Computed values

When a-N55Si45 (mass density 2.805 g cm⁻³) is calculated with r2SCAN+rVV10 (remark: a learned potential made the glass), the elastic modulus is 243 GPa, the average number of nearest neighbors per atom is 3.61, the avg. bond length is 1.823 Å, the formation energy is -0.986 eV/atom and the hydrostatic pressure is -8.7 GPa.
We ran r2SCAN with HSE06's shift on a-Sn0.4Zn0.36In0.24O1.52 (remark: a learned potential made the glass) and found that its theoretical Tauc gap is 2.02 eV and its n at 633 nm is 2.110.